Computed values

r²SCAN predicts that Cr3RuAl4 (space group P4/mmm) has a R(589 nm) of 47.71 %, a refractive index at a wavelength of 589 nm of 3.454, an optical extinction coefficient at a wavelength of 589 nm of 2.566, a refractive index at a wavelength of 193 nm of 2.359 and an optical extinction coefficient at a wavelength of 193 nm of 1.888.

PBEsol+SOC gives CoCu11 (space group No. 12) a magnetic moment per atom of 0.11 Bohr magnetons per atom.

LDA gives Ge3Pt4V (space group No. 139) a formation enthalpy of -0.21 eV/atom.

MN12-SX gives SeTe (space group No. 12) (biaxial ε_∥ = +2%, (001) plane) a density of states within about 0.2 eV of the Fermi energy of 0.243 states/eV per atom and a Fermi-surface average of v_F of 8.601 10⁵ m/s.

SevenNet-l3i5+D3(BJ) (machine-learned potential) predicts that MgSiN2 (space group Cm) has a formation enthalpy of -1.20 eV/atom.

HSE06+D3 gives C3H12GaN (space group No. 160) a computed E_g^dir of 6.998 eV.

PET-MAD-S 1.6 (machine-learned potential) gives CdPb2Sn4Te8Zn (space group No. 69) (remark: without LO-TO splitting) a maximum zone-center phonon frequency (no LO-TO splitting) of 118 cm-1.

PBEsol gives CuHfRu2 (space group No. 123) a bulk modulus of 227 GPa.

PET-OMat-S (machine-learned potential) gives RuRhNi3Al5 (space group P4mm) an elastic modulus C44 of 109.2 GPa, a Poisson's ratio from the Hill-averaged bulk and shear moduli of 0.282, an aggregate compressional wave velocity V_P of 6.511 km/s, a v_t (polycrystal) of 3.588 km/s and a Debye temperature Θ_D from the average sound velocity of 510.6 K.

r²SCAN predicts that Cu3AgZn2Si2S8 (space group C2) has a hole eff. mass (directional harmonic avg.) of 0.628 m₀.

MACE-MPA-0 (machine-learned potential) gives AgAl4Cu2Ir (space group No. 156) (remark: without LO-TO splitting) a maximum zone-center phonon frequency (no LO-TO splitting) of 341 cm-1.

HSE06 gives AgCr4HgSe8 (space group No. 216) (moments at tetrahedral angles) a magnetic moment per atom of 0.00 Bohr magnetons per atom.

B3LYP predicts that Cd2Pb4Se5Te (space group No. 164) has a computed E_g^dir of 1.447 eV.

PBEsol gives AlGaO2Zr12 (space group No. 148) (biaxial ε_∥ = +1.5%, (0001) plane) a density of states within about 0.4 eV of the Fermi energy of 0.904 states/eV per atom, a ΔE vs. the undeformed cell of 4.786 meV/atom and a direction-averaged in-plane stress σ_ip (positive for tension) of 2.781 GPa.

SevenNet-0 (machine-learned potential) predicts that AlAs6BGa4 (space group No. 156) (biaxial ε_∥ = +2%, (11-20) plane) has a ΔE vs. the undeformed cell of 6.057 meV/atom and a direction-averaged in-plane stress σ_ip (positive for tension) of 2.211 GPa.

r²SCAN gives antiperovskite Ca3OSn (space group No. 221) (+1.5% axial strain along [111] at fixed cross-section) (remark: doubtful) a computed band gap of 0.17 eV.